Calculated properties

When Pb3Mg3S2Se4 (P-3m1) is calculated with LDA, the volume is 23.2 Å³/atom.
We ran r2SCAN+D3(BJ) on rhombohedral VWS3Se (R3m, rhombohedral) and found that its net moment is 0.16 μB/atom.